DFT (PBEsol) predicts that a neutral americium-site vacancy in americium monophosphide (Fm-3m) (supercell size: 32 atoms) has a density of states within about 0.4 eV of the Fermi level of 2.108 states/eV per atom, a spin polarisation near the Fermi level of 89.85 %, a net spin moment of the cell of 87.21 μB and a largest spin moment on one atom of 5.676 μB.